DFT results

formula, symmetry, system, experimental value, theory, remark, surface energy [J/m^2]
ordered In0.25Ga0.75N, "Cm, #8", "(010) surface plane, 8.2 Å film", -, PET-OMAD-S+D3(BJ) (machine-learned potential), -, 1.99
AuCuSnBi, P3m1, "(11-20) surface, 4.4 Å film", -, PET-OMAD-S (machine-learned potential), -, 0.63
NaCl-type InP, -, "(001) surface plane, 13.7 Å film", "InP (F-43m): surface energy = 0.86 J/m² ((110) face, fracture surface energy)", PBEsol, -, 0.48
Al2MgSi2, "P-3m1, #164", "(11-20) surface plane, 8.1 Å film", -, PBEsol, -, 1.00
MgCdZn2S4, Cm, "(010) surface, 7.8 Å film", -, PET-OMat-S (machine-learned potential), -, 0.36
Nb2C, P-3m1, "(11-20) surface, 4.7 Å film", -, PBE, -, 2.96
tetragonal TiSrO3, "I4/mcm, #140", "(100) surface plane, 8.3 Å film", -, PBE+U, doubtful: it includes the strain energy of another functional's geometry, 1.21
Ga3PAs2, Imm2, "(100) surface, 6.0 Å film", -, PET-MAD-S 1.6 (machine-learned potential), -, 0.78
CaB6, Pm-3m, "(110) surface, 11.7 Å film", -, PBEsol, -, 3.12
IrTe2, C2/m, "(010) surface, 6.0 Å film", -, PBEsol, -, 1.11
PdTiSi2, "Pmn21, #31", "(100) surface plane, 5.9 Å film", -, PW91, doubtful: it includes the strain energy of another functional's geometry, 1.08
CoZrH3, "Cmcm, #63", "(100) surface plane, 5.3 Å film", -, CHGNet 0.3.0 (machine-learned potential), -, 0.75
Sr2Ge, "Pnma, #62", "(010) surface plane, 10.2 Å film", -, revPBE+D3, doubtful: it includes the strain energy of another functional's geometry, 0.85
V2SbTeS, "P21/m, #11", "(010) surface plane, 11.6 Å film", -, MACE-MPA-0 (machine-learned potential), -, 0.57
PtPd2Ni3Si3, Amm2, "(010) surface, 5.3 Å film", -, PBEsol, doubtful: it includes the strain energy of another functional's geometry, 2.13
ordered Zr0.2Ti0.8N, "I4/m, #87", "(001) surface plane, 4.3 Å film", -, r2SCAN, -, 1.48